scalar-relativistic CCSD(T) gives an isolated pair of neutral Br and La atoms (lowest electronic state found, relative to the separate atoms) (remark: not checked against measurements; less sure, as one determinant describes the pair poorly) an interaction energy at a separation of 1.4 Å of 54.89 eV.

PBEsol ΔSCF on r2SCAN+rVV10 geometries predicts that a C atom (in C3H9O3Si; bonded to 3 H and O; one of 3 alike) of the adsorbed product of the step O-H* + SiPh(OMe)3 → O-Si(OMe)3* + C6H6 on α-cristobalite SiO2(101) surface with 4.9 single silanol groups per nm² (coverage 0.61 × 10¹⁴ cm⁻²) (remark: not checked against measurements; the product may have lower forms) has a core-level C 1s binding-energy shift (relative to C bonded to 3 H and O in gaseous SiPh(OMe)3) of 0.19 eV.

LC-ωPBE-D3(BJ)/SMD//B3LYP-D4 with no outer waters and a literature proton hydration energy gives the aqueous half-reaction [Ru(NH3)6]³⁺ + e⁻ ⇌ [Ru(NH3)6]²⁺ (remark: the same calculation in ωB97M-V/SMD missed its lab check; the method's mean absolute error on like measurements is 0.44 V) a standard potential E° vs. SHE of 0.02 V.

DD-PBE0 on r2SCAN geometries gives an extra Ba atom in organosilicate low-k glass (SiCOH) with one methyl group bonded to each Si (defect charge +2, EF at mid-gap, mean over cells (lowest-energy site in each)) (remark: not checked against measurements; the glass is a bond-switching model) a solution energy with a gas-phase Ba atom as reference of -3.67 eV.

HSE06 (relaxed in HSE06) gives a-In-Ga-Zn-O (In:Ga:Zn = 5:1:6) containing an H_i defect (number of atoms: 162, sample index: 4) (remark: a learned potential made the glass; not checked against measurements; the RPA puts such levels lower in energy) an Ec − E(+1/-1) between the ground-state sites of the two charge states (q = -1: hydride only) of -0.97 eV and a (+1/-1) charge transition level below the conduction band minimum, between the most stable site of each charge state of -0.67 eV.

r2SCAN gives an O atom (bonded to 2 In and 2 Zn; 3.53 Å from the defect) at an O vacancy (charge 0; the missing O was bonded to 3 In and 1 Zn; nearest metals Zn at 1.9 Å, In at 2.1 Å, In at 2.2 Å, In at 2.7 Å and Zn at 3.3 Å) in In-Zn-O in the amorphous phase (In:Zn at. ratio 1:1) (remark: such values missed their lab check; a learned potential made the glass; the structure isn't a minimum in HSE06; it may ionize in a larger cell) a ¹⁷O quadrupolar coupling constant C_Q of -1.71 MHz and a quadrupolar asymmetry of 0.44.

r2SCAN gives a Zn atom (bonded to 4 O; 2.98 Å from the defect) at an O vacancy holding one H (charge +1; as H on metal; the missing O was bonded to 1 In, 1 Ga and 1 Zn; nearest metals Zn at 1.8 Å, In at 2.0 Å, Ga at 2.8 Å, Zn at 3.0 Å and Zn at 3.3 Å) in low-density amorphous InGaZnO4 (5.24 g/cm³) (remark: such values missed their lab check; a learned potential made the glass; the structure isn't a minimum in HSE06) a ⁶⁷Zn quadrupolar coupling constant C_Q of -18.6 MHz and a quadrupolar asymmetry of 0.60.

r2SCAN+rVV10 predicts that a C atom (in C3H9Si; bonded to 3 H and Si; one of 3 alike) of the adsorbed product of the step N-H* + SiMe3(NMe2) → N-SiMe3* + HNMe2 on NH2/H-terminated Si(100)-(2×1) (one of each per dimer, all NH2 on the same side of the dimer row) (coverage 0.85 × 10¹⁴ cm⁻²) (remark: the product may have lower forms) has a C-H bond distance of 1.09 Å, a C-Si bond distance of 1.87 Å and a perpendicular height above the outermost heavy atom of the adsorbate-free substrate of 2.8 Å.

PBEsol + Kubo-Greenwood gives F randomly substituted for Ir in IrAl (Pm-3m, no. 221) (concentration 6% on the iridium sublattice, 2.8 per 100 sites overall, frozen ions, orientationally averaged) (remark: not checked against measurements; spin-orbit coupling, which is left out, would probably raise it; many defects may have changed form on relaxing) a residual electrical resistivity of 58.2 μΩ-cm and a ρ_res/c (c = defect concentration) of 21 μΩ cm per % of sites.

r2SCAN-D4//PBE0-D3(BJ) gives the gas-phase reaction SeHF → Se + HF (remark: not checked against measurements) a ΔH(298 K) of reaction of 82.0 kJ mol⁻¹.

rev-vdW-DF2 predicts that the O-transfer step from adsorbed MoO(CH2CHCHCH2) to the Mo(110) surface, MoO(CH2CHCHCH2)* → Mo(CH2CHCHCH2)* + O* (remark: this method puts whole depositions too far uphill; close to its periodic image, so may depend on the cell's size) has a reaction energy E_rxn, non-interacting separate adsorbates of -0.01 eV.

B2GP-PLYP-D3(BJ)//ωB97X-D3(BJ) predicts that gaseous Fe(CO)4(NH3) (name: amminetetracarbonyliron) (remark: not checked against measurements; the double hybrid and the other functionals disagree) has an ionization energy without geometry relaxation of 8.70 eV and an adiabatic ionisation potential (AIP) of 8.11 eV.

DD-PBE0 on HSE06 geometries gives the point defect O_N in sinoite (Si2N2O) (charge 0, spin 1/2, about C1 symmetry, nucleus: Si with 1 O at 1.62 Å and 2 N at 1.75 Å, with the most spin) (remark: this charge is never the stable one) a N↑ − N↓ in the atom's Voronoi cell of 0.631 electrons.

a mean-field microkinetic model on rev-vdW-DF2 (worse than guessing on published processes) predicts that Rh-on-Rh(111) thermal ALD (Rh(hfac)(CO)2 → HCHO) (doses: 10 Pa for 2 s then 100 Pa for 10 s, with 5 s purges, hfac: hexafluoroacetylacetonate) (remark: this model missed its lab check; the model has no sink for the precursor's carbon, so any that stays limits growth; no sign that the precursor is stable; rests on which adsorbates are assumed to crowd each other; the precursor may go on decomposing, so the real window may end far lower; the film may be impure) has a maximum deposition temperature within the ALD window, scanned from 50 to 400 °C of 400 °C.

ωB97M-V//ωB97X-D3(BJ) predicts that the electron-impact fragmentation of SiI3 gas into the cation SiI2⁺ and the atomic anion I⁻ (remark: not checked against measurements) has a thermodynamic threshold energy at 0 K of 7.22 eV.

RPBE gives an O vacancy near the interface of monoclinic HfO2(001) on amorphous SiO2 (2.5 Å into the monoclinic HfO2 from interface 1, total charge 0, reaction: among the atoms of the O vacancy + H2, a step that breaks Hf-H and forms Hf-H and Hf-H) (remark: one path at one site in one model; a more direct path may be much lower; a doubtful saddle; no saddle lies above both ends; the path dips below its end; the products have a lower arrangement; not checked against measurements) an ETS − EFS of 0.82 eV.

r2SCAN on r2SCAN+rVV10 geometries gives a surface O atom (bonded to Hf, and to Hf of the adsorbate; accepting an H bond from O; level with the adsorbate-free surface's top heavy atom) beside the adsorbed product of the step O-H* + Hf(MeCp)2Me(OMe) → O-Hf(MeCp)Me(OMe)* + MeCpH on hydroxylated m-HfO2(-111) slab with 2.3 singly coordinated and 2.3 bridge-bonded OH groups per nm² of surface (coverage 0.76 × 10¹⁴ cm⁻²) (remark: the product may have lower forms) a ground-state partial charge on O from Bader analysis of -1.24 e and a Bader charge on core-ionised O, counting the hole's positive charge of -0.75 e.

rev-vdW-DF2 predicts that a single H-for-Al substitution in the surface plane of Al3Sc(111) with mixed Al/Sc termination (H sits at the side of the vacancy, whose formation is included) (remark: this method missed its lab check on pure metals; metastable, as the impurity lies lower away from the site) has a substitution energy (H taken from gaseous ½ H2, Al returned to solid Al) of 0.73 eV and a ΔE_seg (this site minus the equivalent site at 4.9 Å depth) of -0.83 eV.

RPBE//r2SCAN+rVV10 predicts that the reaction HfCl4 → HfCl3* + Cl* (dissociative adsorption) on bare Ru(0001) (1.01 nm² cell) (remark: not checked against measurements) has a reactant adsorption energy (negative if bound) of -0.60 eV, a reaction energy relative to the separated reactants of -0.53 eV and a reaction energy at the most stable site found, from separated reactants to product of -0.67 eV.

HSE06 on r2SCAN geometries gives a Ga atom (bonded to 5 O at 1.81 to 2.13 Å) in amorphous phase of In-Ga-Zn-O with 2:1:2 cation stoichiometry (quenched sample no. 2, free of defects) (remark: such values missed their lab check; a learned potential made the glass) a gallium-71 quadrupolar coupling C_Q of 25.0 MHz.

DD-r2SCAN gives interstitial O in rutile SnO2 (P42/mnm) (in its lowest form at each charge) (remark: not checked against measurements) a relaxation volume ΔV_rel of the +1 charge state, Fermi energy at the valence band edge of 8.2 Å3 and a relaxation volume ΔV_rel of the +1 charge state, Fermi energy at the conduction band edge of 16.8 Å3.

transition-state theory on HSE06-D3(BJ)//r2SCAN+rVV10 predicts that the reaction SiMe3(NMe2) → SiMe3* + NMe2* (opening one of the surface's Si-N bonds; SiMe3(NMe2) = (dimethylamino)trimethylsilane) on amorphous Si3N4 with 4.3 × 10¹⁴ F/cm² and 4.3 × 10¹⁴ NH/cm² (1.16 nm² surface unit cell, gas-phase pressure of 10 Pa) (remark: r2SCAN+rVV10 missed its lab check on sticking probabilities; its edge-sharing tetrahedra may be unusually reactive; one patch of a glass that a learned potential made; the product can fall back, so it assumes a further step that takes 1 s; the saddle covers only part of the step; the slab has a lower form; with estimated vibrations) has a log10 of the net rate per site in s⁻¹ at 150 °C, for this reaction in the absence of competing ones of -7.5, a log10 of the net rate per site in s⁻¹ at 250 °C, for this reaction in the absence of competing ones of -9.2, a log10 of the net rate per site in s⁻¹ at 350 °C, for this reaction in the absence of competing ones of -10.3 and a log10 of the net rate per site in s⁻¹ at 450 °C, for this reaction in the absence of competing ones of -11.1.

ωB97X-D3(BJ) predicts that gaseous FeCp(CO)2 (name: dicarbonyl(cyclopentadienyl)iron) has a ZPE of 2.791 eV.

TASK gives V_O near the a-Al2O3/a-SiO2 interface (d = 3.7 Å from interface 1 into a-Al2O3, local coordination 3 × Al) (remark: one site in one model; shallow levels aren't counted; includes a wider rearrangement of the stack; a lower structure may be missing) a stable charge state at the VBM of amorphous Al2O3 of 2 e and a defect charge state with the Fermi level at the conduction band edge of amorphous Al2O3 of 0.00 e.

r2SCAN predicts that Al on W's site in a stack of orthorhombic Hf0.5Zr0.5O2 between W(001) electrodes (outermost electrode layer at interface 1, site coordinated by 2 Hf + 8 W, 7.5×10¹³ cm⁻²) (remark: one site in one model; another form of the defect shifts it differently; the oxide holds a little charge at the Fermi level; only its sign was checked against measurements) has a ΔΦB,n (> 0 when the effective work function increases) of -0.09 eV.

r2SCAN+rVV10 predicts that one H2 molecule in organosilicate glass (SiCOH) with CH2 as a quarter of its bridges (modelled as Si32C16O48H32) (at one cell's lowest site, centred 2.77 Å from the nearest atom of the undisturbed glass, closest contact H to H 2.72 Å) (remark: not checked against measurements; the glass is a bond-switching model) has an insertion energy (from the gas phase, negative when bound) of -0.12 eV and a change in zero-point energy on dissolution of 0.05 eV.

RPBE on r2SCAN+rVV10 geometries predicts that Rh single atom on pristine 1T-phase ZrS2 monolayer, free-standing (remark: not checked against measurements; may not be converged) has a trans-sheet penetration energy barrier measured from the as-landed position of 2.10 eV.

r2SCAN gives phosphorus-doped germanium (Fd-3m) with a substitutional dopant concentration of 6.8×10²⁰ cm⁻³ (1.56 at.%) (periodic dopants in the neutral charge state, undoped r2SCAN lattice vectors, spin-orbit effects omitted, bottom of the conduction band taken at L) (remark: the same calculation in HSE06 missed its lab check; the band edge that is followed isn't the host's outermost in this method) a theoretical bandgap shift upon doping, measured between the host-like band edges of -0.026 eV.

r2SCAN+rVV10 predicts that wurtzite Al0.75Sc0.25N with La on 16.7% of the cation sites ((0001) film at +2% biaxial strain, one quasi-random Al28Sc12La8N48 cell) (remark: this method missed its lab check) has an ε∞ (E ⊥ c) of 5.70 and an extraordinary component of the high-frequency dielectric tensor, E ∥ c of 5.81.

RPBE on rescaled rev-vdW-DF2 geometries predicts that one arsenic atom incorporated on the molybdenum sublattice of tetragonal MoSi2 at 5.0 Å below the silicon-terminated (112) face (remark: the same calculation in rev-vdW-DF2 missed its lab check on pure metals) has a formation energy of substitutional As at the Mo site relative to AsH3(g) − 3/2 H2(g) and Mo(s) of 4.42 eV.

LAK ΔSCF on r2SCAN geometries predicts that an O atom (neighbours Zn at 1.96 Å (which has 4 O), Zn at 2.03 Å (4 O), Zn at 2.05 Å (4 O), Zn at 2.10 Å (4 O)) in Ga-Zn-O in the amorphous phase (Ga:Zn at. ratio 1:5) (quenched sample no. 2, free of defects) (remark: not checked against measurements; a learned potential made the glass) has a XPS chemical shift ΔEb of the O 1s level relative to its mean in the defect-free film of -0.19 eV.

r2SCAN gives an In atom (neighbours O at 2.08, 2.08, 2.20, 2.23, 2.29 and 2.50 Å; nearest metal Ga at 3.03 Å; 3.99 Å from the defect) at interstitial H (charge 0; as H on metal; nearest metals Zn at 1.8 Å, Ga at 2.2 Å, In at 2.5 Å, Ga at 3.2 Å and Ga at 3.4 Å) in amorphous phase of In-Ga-Zn-O with 2:3:1 cation stoichiometry (remark: a learned potential made the glass; the structure isn't a minimum in HSE06; this form is never the stable one in HSE06) a Ns↑ − Ns↓ in the atom's PAW sphere of -0.001 electrons, a p-orbital spin population in the atom's PAW sphere of 0.001 electrons and a d-orbital spin population in the atom's PAW sphere of 0.004 electrons.